Formula; Case; Theory; Remark; Result
thermal ALD of NiAl on Al/Ni-terminated NiAl(110) from Ni(dmap)2, then Al(N(CH3)2)3, then H2; doses: 10 Pa for 2 s then 100 Pa for 10 s then 100 Pa for 10 s, with 5 s purges, dmap: 1-dimethylamino-2-propoxide; a mean-field microkinetic model on optB88-vdW//rev-vdW-DF2 (worse than guessing on published processes); "this model missed its lab check; growth from the precursor alone may be false; the model has no sink for the precursor's carbon, so any that stays limits growth; saturation is unsure, as dense layers rebuild the surface; growth, off the film's composition, with solid Al2O3 favoured; the co-reactant alone keeps depositing its own metal; not yet steady"; "net Al gain per ALD cycle at a substrate temperature of 400 °C 9.4 atoms/nm²; net Ni gain per ALD cycle at a substrate temperature of 400 °C 4.8 atoms/nm²"
thermal ALD of CuAl on Al/Cu-terminated η2-CuAl(001) (axes b < c < a) from Cu(hfac)(vtms), then Al(N(CH3)2)3, then H2; doses: 10 Pa for 2 s then 100 Pa for 10 s then 100 Pa for 10 s, with 5 s purges, hfac: hexafluoroacetylacetonate, vtms: vinyltrimethylsilane, SiC5H12; a mean-field microkinetic model on RPBE//rev-vdW-DF2 (worse than guessing on published processes); "this model missed its lab check; the precursor already loosens a ligand as it lands; the model has no sink for the precursor's carbon, so any that stays limits growth; saturation is unsure, as dense layers rebuild the surface; no growth of CuAl, with solid C favoured; that may be false, as this functional puts deposition too far uphill; the co-reactant alone keeps depositing its own metal"; "net Al gain per ALD cycle at a substrate temperature of 300 °C 0.00 atoms/nm²; net Cu gain per ALD cycle at a substrate temperature of 300 °C 0.00 atoms/nm²"
thermal ALD of Ni2Al3 on Al-terminated Ni2Al3(10-11) from NiCp(NO), then AlH3(N(CH3)3); doses: 10 Pa for 2 s then 100 Pa for 10 s, with 5 s purges; a mean-field microkinetic model on optB88-vdW//rev-vdW-DF2 (worse than guessing on published processes); "this model missed its lab check; growth from the precursor alone may be false; the model has no sink for the precursor's carbon, so any that stays limits growth; saturation is unsure, as dense layers rebuild the surface; the cycles deposit an excess of the co-reactant's metal, with solid Al2O3 favoured; the co-reactant alone keeps depositing its own metal; not yet steady"; "net Al gain per ALD cycle at a substrate temperature of 300 °C 1.2e+06 atoms/nm²; net Ni gain per ALD cycle at a substrate temperature of 300 °C 0.00 atoms/nm²"